Simulation summary

We ran LAK with a full core hole on r2SCAN geometries on an O atom (neighbours Zn at 2.08 Å (which has 4 O), In at 2.08 Å (5 O), In at 2.12 Å (4 O), Ga at 2.12 Å (5 O)) in low-density amorphous InGaZnO4 (4.75 g/cm³) (defect-free, melt-quenched sample 6, broadened by 1 eV, energy scale aligned to the experimental peak of ZnO) (remark: such values missed their lab check; a learned potential made the glass) and found that its O K-edge absorption onset at a cross section of 0.25 Mb is 531.39 eV, its center of gravity of the O K-edge absorption from 528 to 548 eV is 538.41 eV, its O K-edge XAS peak position (1st of 4 peaks) is 535.3 eV, its photon energy of O K-edge absorption peak 2 of 4 is 537.8 eV, its E_peak (O K-edge absorption, peak 3 of 4) is 543.0 eV and its position of the 4th of 4 absorption peaks at the O K edge is 546.1 eV.